How well do first-principles methods describe perovskite CrPuO3?

Density: calculated: DFT (r2SCAN) 10.02 g/cm³; r²SCAN+U 9.97 g/cm³ | expt.: 9.727 g/cm³ (perovskite, from unit-cell volume)